crystal, symmetry, case, method, remark, result, measured
MoCo5, "Cmmm, #65", -, MACE-MPA-0 (machine-learned potential), -, "Voigt–Reuss–Hill shear modulus 114.3 GPa; Young's modulus E in the Hill approximation 289.5 GPa; polycrystalline Poisson's ratio ν (Hill average) 0.266; isotropic aggregate VP 6.147 km s⁻¹; speed of sound (shear waves, polycrystal) 3.470 km s⁻¹; Debye temperature from elastic wave velocities 510.8 K", -
BeCdSn2As4, I-4, -, r2SCAN meta-GGA, without LO-TO splitting, highest Γ-point phonon frequency 473 cm^-1, -
CaFe2As2, P-3m1, -, SCAN, not the ground state, magnetic moment per atom 1.2 μ_B/atom, -
HfAuZn2, "F-43m, #216", at the lattice parameters of HfPdZn2, optB86b-vdW, -, electronic density of states near the Fermi level (within about 0.2 eV) 0.323 states/eV per atom; average Fermi velocity 7.133 10⁵ m/s, -
KAuO2, "Cmcm, #63", "(001) biaxial strain, ε = -1.5%", r2SCAN meta-GGA, -, lowest Γ-point phonon frequency excluding acoustic modes (imaginary reported as negative) 76.58 cm^-1; mean clamped-ion dielectric constant 3.559; directionally averaged long-wavelength refractive index 1.886, -
Hg4SSeTe2, I-42m, "+2.4% uniaxial strain along [110], other dimensions held", Stillinger-Weber (force field), -, lowest Γ-point phonon frequency excluding acoustic modes (imaginary reported as negative) 59.20 cm^-1, -
AlB2, "P6/mmm, #191", uniaxially strained by +0.5% along [0001], r2SCAN meta-GGA, -, cell length a 2.995 angstrom; c 3.278 angstrom; ρ 3.171 g/cm3; avg. NN distance rNN 1.947 angstrom; smallest first-neighbour distance of boron 1.729 angstrom; distance from boron to the furthest atom in its first coordination sphere 1.729 angstrom, "unstrained AlB2 (P6/mmm): a = 3.006, c = 3.255 Å; unstrained AlB2 (hexagonal, P6/mmm): density = 3.19 g/cm³ (X-ray)"
GaAl3P3Sb, "Cm, #8", -, r2SCAN-L, -, hole effective mass (harmonic mean over directions) 0.350 m₀, -
cubic perovskite CsHgF3, -, "-3.6% biaxial strain parallel to (111), zero out-of-plane strain", DFT (PBEsol), -, E_strain 23.94 meV/atom; half-trace of the in-plane stress tensor (compression negative) -5.473 GPa, -
Ga2AlNP2, "I-4m2, #119", "(001) biaxial strain, ε = -3.6%", HSE06 hybrid DFT, -, computed minimum direct band gap 1.178 eV, -
Ba2ZrSnO6, "Fm-3m, #225", -, PET-MAD-S 1.6+D3(BJ) (machine-learned potential), -, cell volume per atom 14 Å3/atom, -
ZnGa2O4 spinel, -, -, PET-OMat-S (machine-learned potential), -, cell volume per atom 11 Å3/atom, -